First-principles data

compound & symmetry & system & theory & remark & result & measured \\
\hline
orthorhombic CuAgS & No. 63 & (001) in-plane biaxial strain of -2% & PBEsol+D3 & doubtful: it relaxed to a cell whose proportions differ from the given one's by over 8% & lowest optical phonon at the zone centre (negative if imaginary) 44.80 cm⁻¹ & - \\
cubic AlNiPdHf & No. 216 & - & HISS & - & lowest optical phonon at the zone centre (negative if imaginary) 63.87 cm⁻¹ & - \\
Gd6TaO12 & R-3 & - & MACE-MPA-0 (machine-learned potential) & - & lowest optical phonon at the zone centre (negative if imaginary) 83.11 cm⁻¹ & - \\
trigonal Pt2SrBaO6 & No. 156 & - & SevenNet-l3i5 (machine-learned potential) & - & lowest optical phonon at the zone centre (negative if imaginary) -72.93 cm⁻¹ & - \\
HgB4O7 & Cmcm & - & r²SCAN & - & lowest optical phonon at the zone centre (negative if imaginary) 79.72 cm⁻¹ & - \\
C17H10N5O8Te4 & P-1 & - & rVV10 & - & lowest optical phonon at the zone centre (negative if imaginary) 20.98 cm⁻¹ & - \\
Y2W & I4/mmm & at 2 GPa & HSE03 & - & lowest optical phonon at the zone centre (negative if imaginary) 104.4 cm⁻¹ & - \\
C14H10In2Cl4O4 & P-1 & on the lattice of C14H10Al2Cl4O4 & rVV10 & - & lowest optical phonon at the zone centre (negative if imaginary) 42.06 cm⁻¹ & - \\
rhombohedral USrBa2O6 & No. 148 & - & PBEsol+U+D4 & - & lowest optical phonon at the zone centre (negative if imaginary) -28.68 cm⁻¹; mean electronic relative permittivity 4.189; long-wavelength refractive index (mean over directions) 2.047; birefringence (extraordinary less ordinary index) -0.029 & - \\
monoclinic UCs2O2Cl4 & No. 12 & (001) in-plane biaxial strain of +0.75% & r2SCAN+D4 & - & lowest optical phonon at the zone centre (negative if imaginary) 38.53 cm⁻¹; mean electronic relative permittivity 2.788; long-wavelength refractive index (mean over directions) 1.670 & unstrained UCs2O2Cl4 (C2/m): refractive index 1.674 (at 589 nm, middle principal value) \\
orthorhombic RhHf3 & No. 63 & - & PET-OMat-S (machine-learned potential) & - & lowest optical phonon at the zone centre (negative if imaginary) 46.53 cm⁻¹ & - \\
orthorhombic Co2PtNb & No. 38 & - & PET-OMat-S (machine-learned potential) & - & lowest optical phonon at the zone centre (negative if imaginary) 90.67 cm⁻¹ & - \\
UMo4C4 & I4/m & - & SevenNet-l3i5 (machine-learned potential) & - & lowest optical phonon at the zone centre (negative if imaginary) 82.28 cm⁻¹ & - \\
orthorhombic NiRu5W2 & No. 38 & - & PBEsol & - & lowest optical phonon at the zone centre (negative if imaginary) 105.0 cm⁻¹ & - \\
rhombohedral Al2Mo5C3 & No. 166 & - & SevenNet-l3i5 (machine-learned potential) & - & lowest optical phonon at the zone centre (negative if imaginary) 45.43 cm⁻¹ & - \\
monoclinic La6SiC2I6 & No. 12 & - & SevenNet-l3i5+D3(BJ) (machine-learned potential) & - & lowest optical phonon at the zone centre (negative if imaginary) 45.90 cm⁻¹ & - \\
rhombohedral AgCo3Ru & No. 160 & - & PET-OMat-S (machine-learned potential) & - & lowest optical phonon at the zone centre (negative if imaginary) 60.41 cm⁻¹ & - \\
MnPt4Zn & P4/mmm & - & PET-OMat-S (machine-learned potential) & not the ground state & lowest optical phonon at the zone centre (negative if imaginary) 50.24 cm⁻¹ & - \\
orthorhombic C3H5Br5NNb & No. 33 & - & rVV10 & - & lowest optical phonon at the zone centre (negative if imaginary) 14.73 cm⁻¹ & - \\
hexagonal Cu7Rh & No. 187 & - & GFN1-xTB (tight binding) & - & lowest optical phonon at the zone centre (negative if imaginary) -43.04 cm⁻¹ & - \\
tetragonal Sb2Te3 & No. 109 & - & PET-OMat-S (machine-learned potential) & - & lowest optical phonon at the zone centre (negative if imaginary) -34.26 cm⁻¹ & - \\
orthorhombic Co2MgO3 & No. 65 & - & PET-OMat-S (machine-learned potential) & - & lowest optical phonon at the zone centre (negative if imaginary) -250.1 cm⁻¹ & - \\
Fe3GaAl2 & P4/mmm & - & r²SCAN & doubtful: it relaxed to a cell whose proportions differ from the given one's by over 8% & lowest optical phonon at the zone centre (negative if imaginary) 100.9 cm⁻¹ & - \\
Ag9Al5Si & R3 & - & PET-OMAD-S (machine-learned potential) & - & lowest optical phonon at the zone centre (negative if imaginary) -35.16 cm⁻¹ & - \\